PdCu3(110)/NaInS2(10-14) Schottky contact
functional: r2SCAN+rVV10 with HSE06 band edges
remark: this method failed a lab check: a barrier's change between two metals on one substrate
Ec − EF at the interface: 0.517 eV
EF − Ev at the interface: 2.29 eV